monoclinic Ni3 Pd1 Se8 Sr4 (C2/m, monoclinic)
functional: r²SCAN
mixing enthalpy with respect to Cmcm SrPdSe2 and Cmcm SrNiSe2: 2.740 meV/atom